| Crystal | Symmetry | Case | Theory | Result |
|---|---|---|---|---|
| Hf4Ti3N7 | C2/m | +2% [010] uniaxial strain, lateral dimensions fixed | DFT (r2SCAN) | density of electronic states g(E) within roughly 0.4 eV on either side of the Fermi level 0.386 states/eV per atom; energy relative to the unstrained structure 6.614 meV/atom; longitudinal stress in uniaxial tension (+) or compression (−) 9.759 GPa |
| Ta2NbWO8 | Imm2 | - | DFT-PBEsol | incompressibility 270 GPa |
| GdPt3 | Pm-3m | - | DFT (r2SCAN) | density of electronic states g(E) within roughly 0.2 eV on either side of the Fermi level 0.646 states/eV per atom; avg. Fermi velocity v_F 4.256 10⁵ m/s; spin polarisation of the electronic states near the Fermi level 0.68 %; maximum local spin moment 6.793 Bohr magnetons |
| NbMo | Cmmm | - | DFT (r2SCAN) | density of electronic states g(E) within roughly 0.2 eV on either side of the Fermi level 0.607 states/eV per atom; avg. Fermi velocity v_F 7.804 10⁵ m/s |
| TaNbO5 | Pm | - | DFT (r2SCAN) | calculated band gap 2.1 eV |
| Be3MnAu3Hg | R3 | - | PET-OMat-S (machine-learned potential) | c11 121.6 GPa; c12 126.5 GPa; c13 81.72 GPa; c33 166.3 GPa; c44 20.43 GPa |
| ordered ZnS0.5Se0.5 | P-4m2 | (110) biaxial strain, ε = +0.8% | GW (G0W0@PBEsol) | calculated band gap 2.3 eV |
| SrCaHfTiO6 | F-43m | - | DFT-PBEsol | calculated direct gap E_g,dir 2.510 eV |